First-principles data

DFT-r2SCAN run on beta-silicon(IV) bromide, at a pressure of 1.5 GPa finished: computed band gap = 4.5 eV